Computed values

| formula | system | functional | remark | log10 of the defect diffusion coefficient in cm²/s at 100 °C, with the Fermi level at the CBM and trapping at charge 0 | log10 of the defect diffusion coefficient in cm²/s at 200 °C, with the Fermi level at the CBM and trapping at charge 0 | log10 of the defect diffusion coefficient in cm²/s at 300 °C, with the Fermi level at the CBM and trapping at charge 0 | log10 of the defect diffusion coefficient in cm²/s at 400 °C, with the Fermi level at the CBM and trapping at charge 0 |
|---|---|---|---|---|---|---|---|
| missing oxygen atom in amorphous In-Ga-Zn oxide with In, Ga and Zn in the atomic ratio 1:3:2 | 168-atom supercell, sample 7 | HSE06 + transition-state theory with r2SCAN prefactors | a learned potential made the glass; not checked against measurements | -32.1 | -25.4 | -21.0 | -17.9 |